Calculated properties

## gas-phase oxidative addition Ru(tmm)(CO)2 + Cl2 → Ru(tmm)Cl2(CO)2, tmm: trimethylenemethane
PW6B95-D3(BJ)//ωB97X-D3(BJ) results
remark: the same calculation in ωB97M-V missed its lab check on transition metals' reaction enthalpies; a species has a lower, rearranged form
reaction enthalpy ΔH_r (298 K): -177.9 kJ/mol

## reaction of Ga(C2H5)3 with PH3 to form Ga(C2H5)2(PH2) and C2H6 in the gas phase
ωB97M-V//ωB97X-D3(BJ) results
reaction enthalpy ΔH_r (298 K): -66.4 kJ/mol
Gibbs free energy of reaction at 100 °C and 1 bar: -67.9 kJ/mol
Gibbs free energy of reaction at 200 °C and 1 bar: -68.8 kJ/mol
Gibbs free energy of reaction at 300 °C and 1 bar: -69.8 kJ/mol
Gibbs free energy of reaction at 400 °C and 1 bar: -70.7 kJ/mol

## gas-phase protolysis Ti(NH2)2CpCl + NH3 → Ti(NH2)3Cp + HCl
PW6B95-D3(BJ)//ωB97X-D3(BJ) results
remark: the same calculation in ωB97M-V missed its lab check on transition metals' reaction enthalpies
reaction enthalpy ΔH_r (298 K): 102.8 kJ/mol

## gas-phase oxidative-addition pathway from Ni(CO)3 + N2H4 to Ni(NH2)2(CO)3
ωB97M-V//ωB97X-D3(BJ) (ωB97X-V for some structures) results
remark: this method missed its lab check on transition metals' reaction enthalpies; a species has a lower, rearranged form; a species is a high-lying triplet, not what would really form
reaction enthalpy ΔH_r (298 K): 88.5 kJ/mol
Gibbs free energy of reaction at 100 °C and 1 bar: 126.9 kJ/mol
Gibbs free energy of reaction at 200 °C and 1 bar: 137.3 kJ/mol
Gibbs free energy of reaction at 300 °C and 1 bar: 147.3 kJ/mol
Gibbs free energy of reaction at 400 °C and 1 bar: 156.9 kJ/mol

## Zr(CH3)2F2 + Al(CH3)3 → Zr(CH3)3F + Al(CH3)2F (gas-phase ligand exchange)
PW6B95-D3(BJ)//ωB97X-D3(BJ) results
remark: not checked against measurements
reaction enthalpy ΔH_r (298 K): 32.2 kJ/mol

## gas-phase reaction CH2CCHNH2 → CH2CCNH + H2
PBE0-D3(BJ) results
remark: not checked against measurements
heat of reaction, ΔH, at 298 K: 148.6 kJ/mol
ΔS_rxn (298 K, 1 bar): 115 J/(mol K)

## Sn(CH3)Cl3 + Al(CH3)3 → Sn(CH3)2Cl2 + Al(CH3)2Cl (gas-phase ligand exchange)
PBE0-D3(BJ)//ωB97X-D3(BJ) results
remark: not checked against measurements
reaction enthalpy ΔH_r (298 K): -82.6 kJ/mol

## gas-phase insertion reaction of SiCl2 with Ta(CH3)3Cl2 giving Ta(SiCl2CH3)(CH3)2Cl2
PBE0-D3(BJ)//ωB97X-D3(BJ) results
remark: the same calculation in ωB97M-V missed its lab check on transition metals' reaction enthalpies
reaction enthalpy ΔH_r (298 K): -180.7 kJ/mol

## reaction of SiBr3Cl with HCl to form SiBr2Cl2 and HBr in the gas phase
PW6B95-D3(BJ)//ωB97X-D3(BJ) results
reaction enthalpy ΔH_r (298 K): -5.4 kJ/mol